Formula & Space group & System & Method & Remark & Substitution energy [eV] \\
\hline
Cu2HgSiSe2Te2 & C2 & Br substituting for Te, 1 in 8 & r²SCAN+D4+SOC & doubtful: it includes the strain energy of another functional's geometry & 0.3 \\